Computed values

ScSbS3 (P2_1/m, monoclinic)
functional: r2SCAN+rVV10
density: 3.76 g/cm³
energy above competing phases: 48 meV/atom
cohesive energy: 4.47 eV/atom

Tl3Cu3Ta2S8 (C2, monoclinic)
functional: r2SCAN+rVV10
density: 6.19 g/cm³
energy above competing phases: -7 meV/atom
cohesive energy: 4.55 eV/atom